| Compound | Symmetry | System | Theory | Result |
|---|---|---|---|---|
| Zn3AgLa2 | Fmmm, No. 69 | - | Meep, on r2SCAN | polarization extinction ratio (PER) of the wire grid at 365 nm 15.1 dB; wire-grid polarizer transmittance at 365 nm 60 % |
| In2NiY(130) surface | Cmcm, No. 63 | NSP calculation | r2SCAN | E_surf 1.10 J/m^2 |
| As2TeSe2 | C2/m, No. 12 | - | r2SCAN+rVV10 | rigidity modulus 18 GPa; Young's modulus E 45 GPa |
| Na2CN2 | I4/mmm | - | r2SCAN | bulk modulus B0 36 GPa |
| double perovskite WNiCa2O6 | - | - | derived from Berry phases for the Born charges (r2SCAN+U) | maximum principal-axis Born charge Z* for W 7.66 e |
| tetraarsenic trisulfide (As4S3) | Pnma, No. 62 | - | HSE06+D3 | formation enthalpy -0.07 eV/atom |
| Tl3SbBr6 | P2_1/c, No. 14 | - | HSE06+D3 | formation enthalpy -0.80 eV/atom |
| GeSeS | I212121 | - | HSE06 | calculated band gap 2.89 eV |
| delta-Al3Pd2 | P-3m1, No. 164 | - | r2SCAN | bulk modulus B0 141 GPa |
| Zr5In3 | P63/mcm | - | r2SCAN | mean atomic volume 23.0 Å³ per atom |
| NbBa2TlO6(11-2) surface | C2/m, No. 12 | - | r2SCAN | VBM depth below vacuum 5.40 eV |
| MoSn2O6 | P4_2/mnm, No. 136 | - | HSE06 | calculated band gap 1.91 eV |
| GaMg3 | Pm-3m, No. 221 | - | r2SCAN | rigidity modulus 26 GPa; Young's modulus E 66 GPa |
| In2CuAsTe2 | I-4m2, No. 119 | - | r2SCAN | formation enthalpy -0.38 eV/atom |
| TlCuAs | P4/nmm, No. 129 | - | r2SCAN | root mean square Fermi velocity 6.91 10⁵ m/s; a-axis plasma frequency 5.52 eV; ωp (E ∥ b) 5.52 eV; plasma frequency for light polarized along c 2.66 eV |
| MgSHI | P6_3mc, No. 186 | - | r2SCAN+rVV10 | crystal density 3.37 g/cc; energy above the lowest-energy combination of other phases 20 meV/atom; cohesive energy per atom 3.11 eV/atom |